Calculated properties

With SevenNet-0 (machine-learned potential), we obtain for W2Si3Ge [Amm2] a bulk modulus of 192 GPa.